DFT results

Task: estimate the BLYP result for a Cl atom occupying a Br lattice site (Cl_Br) (site 2 of 2) in Cs₂TaSBr₅ (I4mm) (1 in 20).
Answer: theoretical width of the largest electronic gap close to EF 1.685 eV and theoretical ε(lowest unoccupied) − ε(highest occupied) 1.685 eV

Q: What does AM05 give for a Pd atom occupying an Au lattice site (Pd_Au) in Zr₂AuAl₂ (P4/mbm) (1 in 8) (remark: doubtful: it includes the strain energy of another functional's geometry)?
A: The substitutional energy is -0.21 eV.

Task: estimate the HSE06 result for a neutral interstitial H atom (Hᵢ) in NiBi₂PtO₆ (R3) (30-atom cell).
Answer: theoretical width of the largest electronic gap close to EF 1.593 eV, theoretical ε(lowest unoccupied) − ε(highest occupied) 1.593 eV, total magnetization of the cell 5 μ_B and maximum spin magnetic moment on a single atom 1.728 μ_B

Task: estimate the r²SCAN result for a neutral La antisite on the Al site (La_Al) in La₂Ru₂Al (Immm) (35-atom cell).
Answer: average displacement of first-nearest-neighbor atoms away from the defect site 0.221 Å and largest displacement of a host atom 0.259 Å

Task: estimate the r2SCAN+rVV10+SOC result for Al substituting for Pt in Ca3Pt6PdB2 (C2/m) (1 in 18).
Answer: near-Fermi-level density of states (DOS, window half-width ≈ 0.4 eV) 0.288 states/eV per atom

Q: What does PBEsol give for Sc₃Hf₂ZrIr₆ (Cmmm)?
A: The longitudinal acoustic velocity (polycrystalline average) is 4.514 km s⁻¹, the isotropic aggregate VS is 2.323 km s⁻¹ and the θD from elastic constants is 302.8 K.

Task: estimate the HSEsol+SOC result for WIr₂Ga (P4/mmm).
Answer: near-Fermi-level density of states (DOS, window half-width ≈ 0.2 eV) 0.242 states/eV per atom and mean carrier speed at the Fermi energy 8.377 10⁵ m/s

Task: estimate the PET-OMat-S (machine-learned potential) result for a Sn atom occupying a Si lattice site (Sn_Si) in Ti₂SiN (P6₃/mmc) (1 in 8).
Answer: substitutional energy 0.92 eV

Task: estimate the HSE06 result for a neutral F interstitial in H2CuSeO5 (P-1) (36-atom cell, from the pure elements) (remark: doubtful: it includes the strain energy of another functional's geometry).
Answer: defect formation energy 1.26 eV

Q: What does PBEsol give for the (100) face of KPbF₂Br (Cmcm) (8.9 Å film)?
A: The VBM depth below vacuum is 6.20 eV.

Task: estimate the LDA result for a neutral Ti antisite on the Zr site (Ti_Zr) in Zr₂TiSn₂Se₁₀ (C2/m) (30-atom cell, from the pure elements) (remark: doubtful: it includes the strain energy of another functional's geometry).
Answer: defect formation energy 0.83 eV

Task: estimate the r²SCAN result for a neutral Mg antisite on the Co site (Mg_Co) in Mg₂RuCoSb₂ (C2/c) (24-atom cell).
Answer: near-Fermi-level density of states (DOS, window half-width ≈ 0.4 eV) 0.478 states/eV per atom, spin polarization around the Fermi energy -0.13 %, total magnetization of the cell 2.118 μ_B and maximum spin magnetic moment on a single atom 1.003 μ_B